r2SCAN predicts that B migration by the interstitial mechanism in RhSi [Pnma] (at the highest saddle for diffusion in three dimensions, B next to 4 Rh and 3 Si, host Si displaced off the lattice sites) has a Bader charge on B of -0.29 e and a B Bader volume of 8.5 Å^3.
r²SCAN on r²SCAN+rVV10 geometries predicts that a B atom (bonded to 3 H, and to O of the surface) of intact adsorbed BH3 on amorphous Al2O3 with 7.2 OH per nm² (coverage 0.90 per nm²) (remark: one small patch, and a learned potential made the glass; the surface is metastable, as it has a lower form; a bond of the surface opens) has a ground-state q_Bader(B) of 1.90 e, a net Bader charge of the core-ionized boron atom, core-hole charge included of 0.34 e and a change in adsorbate Bader electron population from the ground state to the core-hole state (overestimates electron transfer) of 0.37.
r²SCAN on r²SCAN+rVV10 geometries predicts that a B atom (in BCl2; bonded to 2 Cl, and to Co of the surface) of reacted BCl3 (split into BCl2 (on Co and Si) and Cl (on Co and Si)) on adsorbate-free CoSi₂(111) cut to expose an intact Si-Co-Si sandwich layer (adsorption density 0.91 nm⁻²) (remark: other products may be lower) has a ground-state q_Bader(B) of 1.04 e, a net Bader charge of the core-ionized boron atom, core-hole charge included of -0.10 e and a change in adsorbate Bader electron population from the ground state to the core-hole state (overestimates electron transfer) of 1.27.
r²SCAN on r²SCAN+rVV10 geometries gives a B atom (in BCl2; bonded to 2 Cl, and to O of the surface) of the adsorbed product of the step O-H* + BCl3 → O-BCl2* + HCl on silanol-terminated SiO₂ (α-cristobalite, (101) face) with 4.9 single ≡Si–OH sites per nm² (adsorption density 0.61 nm⁻²) (remark: the product may have lower forms) a ground-state q_Bader(B) of 2.19 e, a net Bader charge of the core-ionized boron atom, core-hole charge included of 1.21 e and a change in adsorbate Bader electron population from the ground state to the core-hole state (overestimates electron transfer) of 0.47.
r2SCAN predicts that a pair made of a silicon dopant on an aluminum site and a boron dopant on an aluminum site in wurtzite aluminum nitride [P6₃mc, no. 186] (charge +1, atom: B with 3 N at 1.55 Å, part of the defect) has a B Bader charge q (ground state) of 2.15 e.
r²SCAN on r²SCAN+rVV10 geometries predicts that a B atom (bonded to 4 H and B; one of 2 alike) of intact adsorbed B2H6 on pristine (1̄11) facet of m-HfO₂ (adsorption density 0.76 nm⁻²) (remark: at best metastable, as a reacted form is lower) has a ground-state q_Bader(B) of 1.81 e, a net Bader charge of the core-ionized boron atom, core-hole charge included of -0.09 e, a change in adsorbate Bader electron population from the ground state to the core-hole state (overestimates electron transfer) of 0.17 and a spread of the B 1s initial-state shifts across like atoms (highest minus lowest) of 0.09 eV.
r²SCAN on r²SCAN+rVV10 geometries gives a B atom (bonded to 3 C) of gaseous triethylborane (BEt3) (molecule in vacuo) a ground-state q_Bader(B) of 1.98 e and a net Bader charge of the core-ionized boron atom, core-hole charge included of 0.13 e.
r2SCAN gives interstitial B atom at an intrinsic stacking fault (ISF) on (111) in rhodium metal [Fm3̄m, no. 225] a Bader charge on B at the most stable fault site of 0.30 e, a d_NN(B), lowest-energy fault site of 2.011 Å, a boron Bader net charge away from the fault (bulk-like site) of 0.31 e, a nearest-neighbor distance of B far from the fault of 2.028 Å and a relaxation volume Ω_rel in the bulk-like region distant from the fault of 8.8 Å^3.